- D024 Pt3Zr (P6_3/mmc, no. 194): r²SCAN, intrinsic part, bands filled at 300 K (remark: two meshes differ by 12) spin Hall conductivity in r2SCAN with the spin along its own flow 24 ħ/e S/cm
- manganous sulfide (P6_3/mmc, no. 194): r2SCAN magnetic moment 0.00 μB/atom
- Na4Pd2O (P4/nmm), spin-orbit: if heavy: r2SCAN phonon-limited resistivity at 300 K along the best direction in r2SCAN, with any correction for spin-orbit coupling 6.21 μΩ cm, ratio of the highest to the lowest resistivity by direction in r2SCAN, with any correction for spin-orbit coupling 54.33, phonon-limited resistivity at 77 K by Ziman's formula in r2SCAN, with any correction for spin-orbit coupling 1.84 μΩ cm, rise of the phonon-limited resistivity with temperature at 300 K in r2SCAN, with any correction for spin-orbit coupling 0.349 % per K, Drude lifetime of the electrons at 300 K 24.0 fs, plasma energy in r2SCAN 4.69 eV
- Rb7Na3Er4IO3F21 (R3, no. 146): derived from HSE06, and from the Bethe-Salpeter equation (on r²SCAN's bands, from G0W0's gap), with any spin-orbit correction photon energy of the first bright exciton, with its try's spin-orbit shift 6.16 eV
- Zn5Cu6Mg (P-3m1, no. 164): phonons alone in r²SCAN, at 300 K mean free path of electrons at 300 K in r2SCAN 16.2 nm
- TlAlSe2 (I4/mcm), carriers: both: HSE06 least vertical distance from the electrons' band to the next, near its edge, in HSE06 2.68 eV, least vertical distance from the electrons' band to the next, near its edge, in HSE06, up to 5 eV 2.68 eV, hole mass in HSE06, in the lightest direction 0.36 mₑ, hole mass in HSE06, in the heaviest direction 2.83 mₑ, density-of-states mass of the holes in HSE06 1.11 mₑ, assured density-of-states mass of the holes in HSE06 1.11 mₑ
- nickel(IV) oxide (Fd-3m, no. 227): r²SCAN+U+rVV10, without spin-orbit coupling, over all directions electron effective mass 0.92 m_e
- CoTaSi (Pnma, no. 62): r2SCAN magnetic moment 0.00 μB/atom
- Ti4PtN3 (P6_3/mmc, no. 194): r2SCAN calculated band gap 0.00 eV
- Re6Ba4O19 (I23, no. 197): r2SCAN magnetic moment 0.00 μB/atom
- CdRh4Y (F-43m, no. 216): r2SCAN bulk modulus 173 GPa
- Bi2SnSb2 (P-3m1, no. 164): r2SCAN bulk modulus 33 GPa
- Ru2Si (I4/mmm, no. 139): r2SCAN magnetic moment 0.00 μB/atom
- GeAs2Te2Se2 (R-3m, no. 166): r²SCAN+D4 magnetic moment 0.00 μB/atom
- TcTeSe (F-43m, no. 216): r²SCAN+rVV10 volume 22.3 Å³/atom
- SnGe4Si5 (I-4, no. 82): HSE06 calculated band gap 1.05 eV